{"formula": "Tb2Ni3Si5", "sg": "Ibam", "xc": "r²SCAN", "E_f [eV per atom]": -0.8}